DFT results

- amorphous CaMgSi2O6, one H2O molecule, at one cell's bottleneck, centred 1.51 Å from the nearest atom of the undisturbed glass, closest contact H to O 1.24 Å, at the transition state: r²SCAN+rVV10 (remark: a learned potential made the glass; bonds of the glass change; for the intact gas, which may also react with the glass; the gas reacts beyond the saddle; a lower path may be missing) 7th highest harmonic frequency of the guest (host atoms fixed) 570 cm⁻¹, 8th highest harmonic frequency of the guest (host atoms fixed) 480 cm⁻¹